Calculated properties

monoclinic Ga$_{2}$AlN$_{3}$ (space group Cm, No. 8), -1.5% biaxial strain in the (100) plane by GGA-PBE => orientationally averaged effective hole mass (harmonic average) 0.552 m0, energy difference ΔE with respect to the unstrained lattice 5.683 meV atom⁻¹, mean in-plane stress σ$_{∥}$ (positive = tensile) -5.329 GPa
tetragonal Li$_{2}$CdGeSe$_{4}$ (space group I$\bar{4}$2m, No. 121) by GGA-PBE (remark: doubtful) => orientationally averaged effective hole mass (harmonic average) 0.449 m0
Pb2ZrTiO6 (space group P4mm), +2.4% biaxial strain in the (001) plane by GGA-PBE => orientationally averaged effective hole mass (harmonic average) 0.572 m0
monoclinic Ta$_{3}$VO$_{10}$ (space group Pm, No. 6), +2.4% biaxial strain in the (001) plane by vdW-DF-cx (remark: doubtful) => orientationally averaged effective hole mass (harmonic average) 2.840 m0